With RPBE + transition-state theory with r2SCAN vibrations, we obtain for Al3V in No. 139 (0.2 at.% excess Al, D022 structure) (remark: the same calculation in r2SCAN missed its lab check on diffusion in compounds; uses lower magnetic states in which it wasn't relaxed; a lower path may exist) a Arrhenius activation energy at 300 °C of the net-transport (not tracer) diffusivity of V (in the basal plane) of 3.47 eV, a log10 of the net-transport (not tracer) diffusivity of V in cm²/s at 100 °C (in the basal plane) of -48.4, a log10 of the net-transport (not tracer) diffusivity of V in cm²/s at 300 °C (in the basal plane) of -32.1 and a log10 of the net-transport (not tracer) diffusivity of V in cm²/s at 400 °C (in the basal plane) of -27.6.
Calculations on the aqueous cleavage of the Si-Si bond of Si(OH)-Si under the dimer of a nine-atom cage cut from Si(100) and capped with H (a cluster model of silicon) by F⁻ (3 further explicit waters, etchant at 1 mol/L, associative path) with ωB97M-V/C-PCM//B3LYP-D4 (remark: this method missed its lab check) yield a Gibbs energy barrier at 25 °C (largest rise from the reactants or any minimum reached first) of 41.8 kJ/mol and a log10 of the Eyring rate per bond in s⁻¹ (25 °C, 1 mol/L of etchant) of 5.5.
With RPBE//rev-vdW-DF2, we obtain for CF2CCHC(CF2)OH(ads) on Al-terminated CuAl2(001), θ phase (remark: the same calculation in rev-vdW-DF2 missed its lab check on binding energies; some starts fell apart, so it may be short-lived) a harmonic free energy of adsorption at 10 Pa (200 °C) of -0.37 eV, a harmonic free energy of adsorption at 10 Pa (300 °C) of -0.04 eV and a harmonic free energy of adsorption at 10 Pa (400 °C) of 0.29 eV.
Calculations on an O atom (bonded to H and C) of intact adsorbed acetic acid on (111)-oriented CoSi2 with a bare surface ending in the atomic planes Si, Co, Si (coverage 0.91 per nm²) with RPBE ΔSCF on r2SCAN+rVV10 geometries (remark: not checked against measurements; at best metastable, as a reacted form is lower) yield a core-level O 1s binding-energy shift (relative to O bonded to H and C in gaseous AcOH, after adding the adsorbate-free surface's work function) of -1.63 eV.
With ωB97X-D3(BJ), we obtain for the complex formed by HfCl4 and SiH3OSiOSiH3 before they react in the gas phase to yield Hf(SiCl(OSiH3)2)Cl3 (singlet; second reactant: a molecular model of a twofold Si, which is a silylene; surface modeled: silica) a Hf-Cl distance (bond that the reaction breaks) of 2.50 Å, a Hf-Cl Mayer bond order (bond that the reaction breaks) of 0.68, a Hf-Si distance (bond that the reaction forms) of 3.41 Å, a Hf-Si Mayer bond order (bond that the reaction forms) of 0.03, a Si-Cl distance (bond that the reaction forms) of 2.55 Å and a Si-Cl Mayer bond order (bond that the reaction forms) of 0.46.
With RPBE//r2SCAN+rVV10, we obtain for the etch step (*Ge)2(*GeCl)SiCl + HCl(g) → (*Ge)(*GeCl)SiCl2 + *GeH (HCl breaking the Si-Ge back bond; Ge in place of three of the site's Si neighbours) on (2×1)-reconstructed Si(100) surface with each dimer atom capped by a single Cl (1.18 nm² cell) (remark: not checked against measurements) an adsorption energy before reaction (negative if bound) of 0.05 eV and a reaction energy (from the separated reactants to the product) of 1.01 eV.
With ωB97M-V//ωB97X-D3(BJ), we obtain for the gas-phase dissociative ionization e⁻ + Rh(allyl)(CO)3 → Rh(CO)3 + allyl⁺ + 2 e⁻ (remark: not checked against measurements) a thermochemical threshold energy at 0 K of 10.32 eV.
Calculations on one HCl molecule in a-SiOCN containing 11 at.% H (Si40O40N18C10H14 cell) (at one cell's lowest site, centred 3.17 Å from the nearest atom of the undisturbed glass, closest contact H to N 1.87 Å) with r2SCAN+rVV10 (remark: not checked against measurements; the glass is a bond-switching model; for the intact gas, which may also react with the glass) yield a solution energy (from the free gas, negative if bound) of -0.58 eV and a zero-point correction to the solution energy of 0.05 eV.
With HSE, we obtain for interstitial H near the interface of Si4O5N2 on Si(001) (1.3 Å into the Si from interface 1, bonded to 1 Si at charge +1, bonded to 1 Si at charge -1) (remark: one site in one model; this method missed its lab check) an isotropic Si-29 hyperfine coupling of the atom with the most spin (charge state 0) of -134.9 MHz.
Calculations on the gas-phase dissociative ionization e⁻ + ScCl2(NEtMe) → ScCl2 + NEtMe⁺ (rearranged) + 2 e⁻ with r2SCAN-D4//ωB97X-D3(BJ) (remark: not checked against measurements) yield a thermochemical threshold energy at 0 K of 9.15 eV.
With ωB97X-D3(BJ), we obtain for gaseous RuS2⁺ (doublet, rearranged, cation of: ruthenium disulfide) a shortest Ru-S distance of 2.254 Å and a S-Ru-S angle of 50 degrees.
With B2GP-PLYP-D3(BJ)//ωB97X-D3(BJ), we obtain for gas-phase SiFBrI2 fragmenting into SiBrI2 and atomic fluorine (remark: not checked against measurements) a bond dissociation energy at 0 K of 6.13 eV.